MoSi2 [I4/mmm], 0.2 at.% excess Mo by PBEsol + dilute-defect thermodynamics (remark: the same calculation in r2SCAN missed its lab check on diffusion in compounds; a lower path may exist; may not be converged with the cell's size) => c-axis effective activation energy for diffusion mediated by Mo vacancies at 300 °C, E_f + Em 12.39 eV, total effective activation energy Qc for diffusion parallel to the c axis by the Mo antisite/vacancy defect pair at 300 °C, sum of formation and migration terms 2.96 eV, total effective activation energy Qc for diffusion parallel to the c axis by the Si antisite/vacancy defect pair at 300 °C, sum of formation and migration terms 19.19 eV, effective activation energy for divacancy-mediated diffusion along the c axis at 300 °C (formation + migration) 10.26 eV, apparent activation energy for diffusion parallel to c by the Mo interstitial mechanism at 300 °C, formation and migration energies combined 8.33 eV, apparent activation energy for diffusion parallel to c by the Si interstitial mechanism at 300 °C, formation and migration energies combined 9.17 eV